chromium manganese gold nitride (CrMn2AuN) (P4/mmm, No. 123)
functional: MVS
total magnetic moment per atom: 1.9 Bohr magnetons per atom

Fe14AlSi (Cmmm)
functional: WC
total magnetic moment per atom: 1.6 Bohr magnetons per atom

UAuCu4 (F-43m), +2.4% uniaxial strain along [001]
functional: OFR2
remark: not the ground state
total magnetic moment per atom: 0.3 Bohr magnetons per atom

CrMg3 intermetallic (I4/mmm, No. 139)
functional: HSE06
total magnetic moment per atom: 1.1 Bohr magnetons per atom

Fe3CoPt4 intermetallic (C2/m, No. 12)
functional: r2SCAN
total magnetic moment per atom: 1.6 Bohr magnetons per atom

L12 PtNi3
functional: PBEsol+SOC
total magnetic moment per atom: 0.5 Bohr magnetons per atom
measured: saturation moment per atom 0.415 μB (Cu3Au type, 0 K, ordered state)

SrMnHgGa2 intermetallic (P4/mmm, No. 123)
functional: vdW-DF
total magnetic moment per atom: 0.2 Bohr magnetons per atom

Mn5In intermetallic (Cmmm, No. 65)
functional: PBEsol
total magnetic moment per atom: 0.5 Bohr magnetons per atom

VFe5Cu2 intermetallic (I4/mmm, No. 139)
functional: PBEsol
remark: doubtful
total magnetic moment per atom: 1.3 Bohr magnetons per atom

Co2RuNiCu3 intermetallic (Fmm2, No. 42), I4mm chemical order, 0% hetero-pairs
functional: PBEsol
total magnetic moment per atom: 0.5 Bohr magnetons per atom

ZrFe4Al8 intermetallic (I4/mmm, No. 139), under 5 GPa pressure
functional: PBEsol
total magnetic moment per atom: 0.3 Bohr magnetons per atom

Nb2CoIrNi8 (P-4m2), +0.8% uniaxial strain along [100]
functional: optPBE-vdW
total magnetic moment per atom: 0.2 Bohr magnetons per atom